{"compound": "Fe7Pt", "space_group": "Cmmm", "method": "DFT-PBE", "net magnetic moment [μB/atom]": 2.2}
{"compound": "colquiriite-type LiCaCrF6", "system": "+6.75% shear strain between [1-100] and [0001]", "method": "PBE+U", "net magnetic moment [μB/atom]": 0.3}